Calculated properties

Calculations on GaAlN2 (P3m1) with DFT (r2SCAN) yield a volume per atom of 10.9 A^3/atom. Calculations on CoCu (Fd-3m) with PET-OMat-S (machine-learned potential) yield a vt (polycrystal) of 2.805 km s⁻¹ and a ΘD (elastic) of 416.6 K.